Simulation summary

Si3Ge2Sn in P3m1 was studied in GGA-PBE (remark: doubtful: it includes the strain energy of another functional's geometry), where its energy of formation equals 0.11 eV/atom.